Calculations on B1 C1 Cr4 [P4/mbm, No. 127] (SL with (m, n) = (2, 2)) with SevenNet-0 (machine-learned potential) yield an E_form of -0.33 eV atom⁻¹. Calculations on Ag1 Cs1 Cu1 Rb1 Te2 [P-6m2, No. 187] (SL with (m, n) = (2, 2)) with PBEsol yield an E_form of -0.55 eV atom⁻¹. With PET-OMAD-S (machine-learned potential), we obtain for As2 C1 Cs1 K1 [C2/m, No. 12] (SL with (m, n) = (4, 4)) an E_form of 0.07 eV atom⁻¹. With r2SCAN, we obtain for B1 Li1 Se2 [I-42d, No. 122] an E_form of -0.68 eV atom⁻¹. With LDA, we obtain for Al1 Se1 [Fm-3m, No. 225] an E_form of -0.50 eV atom⁻¹. With PBEsol, we obtain for In2 Te1 [C2/m, No. 12] an E_form of -0.16 eV atom⁻¹. As measured, In2 Te1 (phase not stated) has a formation enthalpy of -0.275 eV/atom (298 K). With PET-OMat-S (machine-learned potential), we obtain for Ge1 La1 Ni1 Sn1 [Cmcm, No. 63] an E_form of -0.71 eV atom⁻¹. With PBEsol, we obtain for 2H-CuAlO2 an E_form of -2.11 eV atom⁻¹. Calculations on Co4 Mn1 Sn2 Ti1 [P4/nmm, No. 129] (SL with (m, n) = (2, 2)) with SOGGA yield an E_form of -0.31 eV atom⁻¹. With HSE06, we obtain for SrLiCuO2 [P-4m2] (2 + 2 superlattice) an E_form of -1.78 eV atom⁻¹. With PET-MAD-S 1.6 (machine-learned potential), we obtain for IrIn4 [Fmmm] an E_form of -0.18 eV atom⁻¹. Calculations on WCr5 [Cmmm] with RPA@r2SCAN yield an E_form of 0.06 eV atom⁻¹.